PBEsol run on Li2RaSiSe4 (No. 121) finished: elastic Debye temperature θD = 217.4 K
r²SCAN run on TiNbVW (F-43m), -0.75% biaxial strain in the (001) plane finished: D_calc = 9.875 g/cm^3, mean nearest-neighbor separation = 2.737 Å, minimum first-shell distance around V = 2.737 Å, first-shell V bond distance (max.) = 2.737 Å, out-of-plane strain normal to (001) = 0.862 %
PBEsol run on calcium zinc aluminum selenide CaZn2Al2Se6 (No. 1) finished: hole conductivity effective mass (directional harmonic mean) = 1.102 m_e, Voigt–Reuss–Hill shear modulus = 15.68 GPa, E_Hill = 41.03 GPa, Poisson's ratio (Voigt–Reuss–Hill average) = 0.309, vL (polycrystal) = 3.707 km s⁻¹
PBEsol+SOC run on Li2ReBr2Cl4 (P-1) (remark: not the ground state) finished: highest spin moment of any atom = 2.197 μB, maximum magnitude of the site-projected orbital moment = 0.058 μB
r2SCAN+D3(BJ)-ATM run on K2HgBr2Cl2 (No. 12) finished: electron band mass = 0.43 m_e
PBEsol run on rubidium potassium lead sulfide RbKPb2S3 (No. 8) finished: transverse sound velocity vt of the polycrystalline aggregate = 1.351 km s⁻¹, elastic Debye temperature θD = 140.1 K
r²SCAN run on tungsten oxide WO2 (No. 225), (001) plane strained biaxially by -1% finished: electronic DOS in a window of about ±0.2 eV centered on the Fermi energy = 1.419 states/eV per atom, Fermi velocity averaged over the Fermi surface = 1.854 10⁵ m/s, orientationally averaged unscreened plasma frequency = 4.025 eV, ħω_p,ab = 3.937 eV, c-axis Drude plasma frequency = 4.196 eV, bulk resistivity × MFP, directional mean = 6.701 10⁻¹⁶ Ω m²
optB88-vdW run on Rh2AgIn intermetallic (No. 123), lattice parameters set to Rh2ZnIn values finished: electronic DOS in a window of about ±0.2 eV centered on the Fermi energy = 1.030 states/eV per atom, Fermi velocity averaged over the Fermi surface = 3.230 10⁵ m/s
r²SCAN run on SrAu2Ga intermetallic (No. 166) finished: electronic DOS in a window of about ±0.2 eV centered on the Fermi energy = 0.412 states/eV per atom, Fermi velocity averaged over the Fermi surface = 8.456 10⁵ m/s, Voigt–Reuss–Hill shear modulus = 24.02 GPa, E_Hill = 63.91 GPa, Poisson's ratio (Voigt–Reuss–Hill average) = 0.331, vL (polycrystal) = 3.135 km s⁻¹
PBEsol run on CaLaPtCu intermetallic (No. 156) finished: resistivity ρ at 300 K = 36.7 μΩ cm
r2SCAN+rVV10 run on ZrRuFeSn intermetallic (No. 216), +1.6% [110] uniaxial strain finished: average volume per atom = 15.9 A^3/atom
PBEsol run on Th3As4 (R-3m) finished: electronic DOS in a window of about ±0.2 eV centered on the Fermi energy = 0.348 states/eV per atom, Voigt–Reuss–Hill shear modulus = 17.88 GPa, E_Hill = 49.92 GPa, stiffness matrix element C11 = 112.7 GPa, stiffness matrix element C12 = 94.58 GPa, stiffness matrix element C13 = 69.95 GPa
r2SCAN-L run on MgRuIn intermetallic (No. 47) finished: electronic DOS in a window of about ±0.2 eV centered on the Fermi energy = 0.683 states/eV per atom, Fermi velocity averaged over the Fermi surface = 4.221 10⁵ m/s
HSE06 run on AuSn2 intermetallic (No. 58) finished: calculated band gap = 0.00 eV; vs observed: AuSn2 (Pbca): band gap 0 eV (a metal, no gap)
HSE06 run on ordered InP0.4Sb0.6 (No. 119) finished: calculated Eg^dir = 0.335 eV
r2SCAN+D3(BJ) run on niobium cadmium bromide NbCdBr4 (No. 12), lattice parameters set to NbCdI4 values finished: mean nearest-neighbor separation = 2.685 Å, average Br-site bond length (3 nearest neighbors) = 2.847 Å